Computed values

Compound & System & Method & Remark & Activation barrier from the separately adsorbed reactants [eV] \\
\hline
the reaction Ru(CH2CHCHCH2)(PhEt)* + O* → Ru(CH2CHCHCH2)* + cyclo[C(CH2CH3)CH(O)CHCHCHCH]* on Ru(10-15) & PhEt: ethylbenzene & optB88-vdW//rev-vdW-DF2 & the same calculation in rev-vdW-DF2 missed its lab check; the path may rise further; a much lower path may exist; only an estimate, as no saddle converged & 3.22 \\
the reaction BH3* + Cl* → BH2* + HCl* on Mo(321) & - & rev-vdW-DF2 & this method missed its lab check; the barrier may be too low, as DFT didn't follow the whole path & 2.92 \\